DFT results

Sr6CuRu2O12 in C2/m, no. 12
functional: r²SCAN
volume: 14 Å³/atom